DFT results

rev-vdW-DF2 predicts that adsorbed SiHI3 on Si-terminated tetragonal MoSi2(112) (remark: a pose with a barely broken bond is lower; some starts fell apart, so it may be short-lived) has a longest I-Si bond length within the adsorbate of 2.49 Å and a Si-H bond length within the adsorbate of 1.49 Å.